Formula; Symmetry; Case; Theory; Heat of solution of H on C's site [eV]; Heat of solution of H on C's site at saturation [eV]; Change of volume by one atom of H on C's site [Å³]
Ti2NbC2; C2/c; dilute H solute; r²SCAN; -0.30; 0.60; -2.7
TiNb3C4 (titanium niobium carbide); Cmmm; dilute H solute; r²SCAN; 0.01; 0.33; -0.6
V3SiC2; P6_3/mmc; dilute H solute; r²SCAN; -0.39; -0.14; -0.1
TiNb2C2 (titanium niobium carbide); C2/c; dilute H solute; r²SCAN; 0.34; 1.24; -3.0